Computed values

GaZnZr<sub>4</sub> (space group I422, No. 97) | TM | computed band-gap energy 0.00 eV